| Crystal | Symmetry | Case | Functional | Remark | Result |
|---|---|---|---|---|---|
| WSi2 | I4/mmm | free-standing 2.04 nm diameter [100] nanowire, 78 atoms per repeat, as W26Si52 | r2SCAN | this method missed its lab check on elements' work functions; magnetic here, unlike the bulk, perhaps spuriously | work function 4.63 eV |
| amorphous HfO2 on monolayer WSe2 | - | Se atom (bonded to 3 W at 2.51 to 2.52 Å; 3.1 Å from the defect's centre; 1.6 Å into the monolayer WSe2 from the interface) at an O dangling bond (backed by two Hf) with F in place of the O (charge 0; 1.4 Å into the amorphous HfO2 from the interface) in a stack | HSE06 on HSE06+D3(BJ) geometries | one small model of the interface | ground-state intrinsic atomic orbital charge q_IAO of Se -0.12 e |